r2SCAN+rVV10 gives TiN (001)/Hf-terminated SrHfO3 (101) (orthorhombic perovskite structure) a metal–substrate distance of 2.11 Å.
r2SCAN+rVV10 predicts that P6_3/mmc AuSn (10-10)/P3_121 BaZnO2 (10-10) has a minimum distance across the interface d_min of 2.02 Å and an interfacial dipole of 1.60 eV.
dielectric-dependent PBE0 predicts that a film of a-La2Si2O7 on Si (remark: a learned potential made the glass; this method failed its lab check) has a computed forbidden gap width of the dielectric of 6.754 eV.
dielectric-dependent PBE0 predicts that a film of a-Zn0.9Al0.1O1.05 on 4H-SiC (remark: a learned potential made the glass) has a computed forbidden gap width of the dielectric of 3.342 eV.